{"formula": "AgInTe2(001) (I-42d) deposited on InSb(100) (F-43m), fit 2", "xc": "r2SCAN+rVV10", "remark": "not checked against measurements", "valence band discontinuity ΔE_v (positive if higher in AgInTe2) [eV]": -0.04}
{"formula": "Pnnm FeSe2(101) on I-4 ZnGa2Te4(100)", "xc": "r2SCAN+rVV10 with HSE06 band edges", "valence band discontinuity ΔE_v (positive if higher in FeSe2) [eV]": 0.58, "conduction band discontinuity ΔE_c (positive if higher in FeSe2) [eV]": 0.60}
{"formula": "SrMnO3(100) (Pm-3m) deposited on Ga2AsP(001) (P-4m2) [zincblende (100)]", "xc": "r2SCAN+rVV10 with HSE06 band edges", "remark": "this method missed its lab check", "valence band discontinuity ΔE_v (positive if higher in SrMnO3) [eV]": -0.76, "conduction band discontinuity ΔE_c (positive if higher in SrMnO3) [eV]": -0.57}
{"formula": "ZnSnSb2(101) (I-42d) deposited on AgGaTe2(101) (I-42d), fit 2", "xc": "hybrid DFT (HSE06)", "remark": "this method missed its lab check", "valence band discontinuity ΔE_v (positive if higher in ZnSnSb2) [eV]": 0.43, "conduction band discontinuity ΔE_c (positive if higher in ZnSnSb2) [eV]": -0.27}
{"formula": "I-42d ZnSnP2(101) on I-42d CuInS2(101), fit 2", "xc": "r2SCAN+rVV10 with HSE06 band edges", "remark": "this method missed its lab check", "valence band discontinuity ΔE_v (positive if higher in ZnSnP2) [eV]": 0.48}
{"formula": "P42/mnm MnO2(101) on R-3m Bi2Te3(0001)", "xc": "r2SCAN+rVV10 with HSE06 band edges", "valence band discontinuity ΔE_v (positive if higher in MnO2) [eV]": -1.55, "conduction band discontinuity ΔE_c (positive if higher in MnO2) [eV]": 0.14}
{"formula": "P63/mmc WSe2(0001) on Pnma MgB4(100)", "xc": "r2SCAN+rVV10 with HSE06 band edges", "valence band discontinuity ΔE_v (positive if higher in WSe2) [eV]": -1.76, "conduction band discontinuity ΔE_c (positive if higher in WSe2) [eV]": -1.02}
{"formula": "GeTe(11-20) (R3m) deposited on ZnGeP2(110) (I-42d)", "xc": "r2SCAN+rVV10 with HSE06 band edges", "remark": "this method missed its lab check", "valence band discontinuity ΔE_v (positive if higher in GeTe) [eV]": 0.75}
{"formula": "ZnSnSb2(101) (I-42d) deposited on AgAlTe2(101) (I-42d), fit 2", "xc": "r2SCAN+rVV10 with HSE06 band edges", "remark": "this method missed its lab check", "valence band discontinuity ΔE_v (positive if higher in ZnSnSb2) [eV]": 0.59}
{"formula": "SiO2(110) (I-42d) deposited on CdSe(11-20) (P63mc)", "xc": "r2SCAN+rVV10 with HSE06 band edges", "valence band discontinuity ΔE_v (positive if higher in SiO2) [eV]": -3.95, "conduction band discontinuity ΔE_c (positive if higher in SiO2) [eV]": 2.42}
{"formula": "AlGaN2(010) (Pmc21) [wurtzite (10-10)] deposited on SiC(111)B (F-43m)", "xc": "r2SCAN+rVV10 with HSE06 band edges", "valence band discontinuity ΔE_v (positive if higher in AlGaN2) [eV]": -0.46, "conduction band discontinuity ΔE_c (positive if higher in AlGaN2) [eV]": 1.71}
{"formula": "P3121 BiPO4(10-10) on Cmcm InI(001)", "xc": "r2SCAN+rVV10 with HSE06 band edges", "valence band discontinuity ΔE_v (positive if higher in BiPO4) [eV]": -3.17, "conduction band discontinuity ΔE_c (positive if higher in BiPO4) [eV]": 0.38}
{"formula": "I-42d AgInSe2(101) on I-42d ZnSnAs2(101), fit 2", "xc": "r2SCAN+rVV10", "remark": "this method missed its lab check", "valence band discontinuity ΔE_v (positive if higher in AgInSe2) [eV]": -0.24, "conduction band discontinuity ΔE_c (positive if higher in AgInSe2) [eV]": -0.17}
{"formula": "MgGeO3(010) (C2/c) deposited on BiScO3(010) (Cc)", "xc": "r2SCAN+rVV10 with HSE06 band edges", "valence band discontinuity ΔE_v (positive if higher in MgGeO3) [eV]": -0.25, "conduction band discontinuity ΔE_c (positive if higher in MgGeO3) [eV]": 0.82}
{"formula": "SrNb2O6(010) (P21/c) deposited on BiOF(001) (P4/nmm)", "xc": "r2SCAN+rVV10 with HSE06 band edges", "remark": "this method missed its lab check", "valence band discontinuity ΔE_v (positive if higher in SrNb2O6) [eV]": 0.08, "conduction band discontinuity ΔE_c (positive if higher in SrNb2O6) [eV]": 0.50}
{"formula": "ZnGa2O4(100) (Fd-3m) deposited on TmOI(001) (P4/nmm)", "xc": "r2SCAN+rVV10 with HSE06 band edges", "remark": "4f levels left out; this method missed its lab check", "valence band discontinuity ΔE_v (positive if higher in ZnGa2O4) [eV]": -0.41, "conduction band discontinuity ΔE_c (positive if higher in ZnGa2O4) [eV]": 0.00}
{"formula": "Sb2TeSe2(0001) (R3m) deposited on Ca2ZnN2(001) (I4/mmm)", "xc": "r2SCAN+rVV10 with HSE06 band edges", "remark": "this method missed its lab check", "valence band discontinuity ΔE_v (positive if higher in Sb2TeSe2) [eV]": -0.40}
{"formula": "MgGeAs2(001) (I-42d) deposited on AlInAs2(001) (P-4m2) [zincblende (100)]", "xc": "hybrid DFT (HSE06)", "remark": "not checked against measurements", "valence band discontinuity ΔE_v (positive if higher in MgGeAs2) [eV]": 0.01, "conduction band discontinuity ΔE_c (positive if higher in MgGeAs2) [eV]": 0.12}
{"formula": "F-43m GaP(100) on P-4m2 InGaP2(001) [zincblende (100)], fit 3", "xc": "r2SCAN+rVV10 with dielectric-dependent hybrid r2SCAN band edges", "remark": "not checked against measurements", "valence band discontinuity ΔE_v (positive if higher in GaP) [eV]": -0.14}
{"formula": "BP(100) (F-43m) deposited on AlO2H(100) (Pnma)", "xc": "r2SCAN+rVV10 with HSE06 band edges", "valence band discontinuity ΔE_v (positive if higher in BP) [eV]": 4.62, "conduction band discontinuity ΔE_c (positive if higher in BP) [eV]": -1.28}
{"formula": "InP(100) (F-43m) deposited on MgGeAs2(001) (I-42d)", "xc": "r2SCAN+rVV10", "remark": "not checked against measurements", "valence band discontinuity ΔE_v (positive if higher in InP) [eV]": -0.15}
{"formula": "CoAsS(010) (Pca21) deposited on AlGaAs2(001) (P-4m2) [zincblende (100)]", "xc": "r2SCAN+rVV10 with HSE06 band edges", "remark": "this method missed its lab check", "valence band discontinuity ΔE_v (positive if higher in CoAsS) [eV]": -0.50, "conduction band discontinuity ΔE_c (positive if higher in CoAsS) [eV]": -0.51}
{"formula": "CdSnAs2(100) (I-42d) deposited on InAs(100) (F-43m), fit 3", "xc": "hybrid DFT (HSE06)", "remark": "not checked against measurements", "valence band discontinuity ΔE_v (positive if higher in CdSnAs2) [eV]": 0.05, "conduction band discontinuity ΔE_c (positive if higher in CdSnAs2) [eV]": -0.04}
{"formula": "Bi2Te3(0001) (R-3m) deposited on YCuS2(001) (Pnma)", "xc": "r2SCAN+rVV10 with HSE06 band edges", "valence band discontinuity ΔE_v (positive if higher in Bi2Te3) [eV]": 0.43, "conduction band discontinuity ΔE_c (positive if higher in Bi2Te3) [eV]": -2.13}
{"formula": "Bi2GeTe4(0001) (R-3m) deposited on WSe2(0001) (P63/mmc)", "xc": "r2SCAN+rVV10 with HSE06 band edges", "remark": "this method missed its lab check", "valence band discontinuity ΔE_v (positive if higher in Bi2GeTe4) [eV]": -0.04, "conduction band discontinuity ΔE_c (positive if higher in Bi2GeTe4) [eV]": -1.32}
{"formula": "ZnSnSb2(100) (I-42d) deposited on GaSb(100) (F-43m), fit 2", "xc": "r2SCAN+rVV10 with HSE06 band edges", "remark": "not checked against measurements", "valence band discontinuity ΔE_v (positive if higher in ZnSnSb2) [eV]": 0.06, "conduction band discontinuity ΔE_c (positive if higher in ZnSnSb2) [eV]": -0.19}
{"formula": "Pnnm Bi2O2S(110) on Pnma Cd2GeAs4(100)", "xc": "r2SCAN+rVV10 with HSE06 band edges", "valence band discontinuity ΔE_v (positive if higher in Bi2O2S) [eV]": -0.90, "conduction band discontinuity ΔE_c (positive if higher in Bi2O2S) [eV]": -0.40}
{"formula": "Zr3GeO8(101) (I-42m) deposited on ScPdSb(110) (F-43m)", "xc": "r2SCAN+rVV10 with HSE06 band edges", "valence band discontinuity ΔE_v (positive if higher in Zr3GeO8) [eV]": -4.15, "conduction band discontinuity ΔE_c (positive if higher in Zr3GeO8) [eV]": 1.16}
{"formula": "InAs(100) (F-43m) deposited on MgGeAs2(001) (I-42d)", "xc": "hybrid DFT (HSE06)", "remark": "not checked against measurements", "valence band discontinuity ΔE_v (positive if higher in InAs) [eV]": 0.20}
{"formula": "R-3m Ge4As2Te7(0001) on Fm-3m PbTe(111)", "xc": "r2SCAN+rVV10 with HSE06 band edges", "remark": "this method missed its lab check", "valence band discontinuity ΔE_v (positive if higher in Ge4As2Te7) [eV]": 0.07, "conduction band discontinuity ΔE_c (positive if higher in Ge4As2Te7) [eV]": -0.01}
{"formula": "BiSe2(10-1) (C2/m) deposited on Zn3P2(101) (P42/nmc)", "xc": "r2SCAN+rVV10 with HSE06 band edges", "valence band discontinuity ΔE_v (positive if higher in BiSe2) [eV]": -0.13, "conduction band discontinuity ΔE_c (positive if higher in BiSe2) [eV]": -0.60}
{"formula": "MgSiAs2(001) (I-42d) deposited on InP(100) (F-43m), fit 2", "xc": "hybrid DFT (HSE06)", "remark": "not checked against measurements", "valence band discontinuity ΔE_v (positive if higher in MgSiAs2) [eV]": 0.09}